First-principles data

According to r²SCAN on HSE06 geometries, vanadium at an interstitial site in Si-I (charge +1, spin 2, about D2d symmetry, nucleus: Si with 4 Si at 2.33 to 2.41 Å and 1 V at 2.48 Å, 2.48 Å from the atom with the most spin, mean of 4 alike) (remark: the ground state is unsure) has a ∫(ρ↑ − ρ↓) dV over the atom's Voronoi cell of 0.093 electrons.
At the B2GP-PLYP-D3(BJ)//ωB97X-D3(BJ) level, the gas-phase dissociative ionization e⁻ + HfCpF → HfCp + F⁺ + 2 e⁻ (remark: not checked against measurements; spin-contaminated) shows a thermochemical threshold E$_{th}$(0 K) of 24.32 eV.
At the HSE06 on r²SCAN+rVV10 geometries level, layered hexagonal (held flat) GaN with La on 8.33% of the cation sites (clamped to the wurtzite phase's (0001) plane at 0% biaxial strain, one quasi-random Ga44La4N48 cell) (remark: not checked against measurements) shows a valence-band edge referenced to that of the wurtzite film, with anion-site alignment of -0.04 eV and a conduction band minimum relative to that of the wurtzite film, aligned at the anions of 0.00 eV.
At the r²SCAN+rVV10 level, Ba-doped, O-deficient tetragonal ZrO$_2$ (P42/nmc) with Ba on 3.12% of cation sites and compensating vacancies on 1.56% of O sites (epitaxially strained to the (001) plane of the polar phase at -1% biaxial strain, in its own lowest-energy orientation, single Zr$_{31}$BaO$_{63}$ SQS) (remark: not checked against measurements) shows an average high-frequency dielectric constant ε$_∞$ of 5.05.